Calculated properties

GaAs (gallium arsenide); HSE06; nearest-neighbor As–Ga distance (4 Ga atoms) 2.45 Å; k_stretch(As–Ga) for the 4 nearest Ga atoms 6.1 eV/Å²
corundum-type gallium oxide, point defect As_O, net charge -1 e; PBEsol; nearest-neighbor As–Ga distance (2 Ga atoms) 2.20 Å; k_stretch(As–Ga) for the 2 nearest Ga atoms 16.2 eV/Å²; distance from As to each of its 3rd to 4th closest Ga neighbors 2.27 Å; As–Ga stretching force constant for the 3rd to 4th nearest Ga atoms 12.4 eV/Å²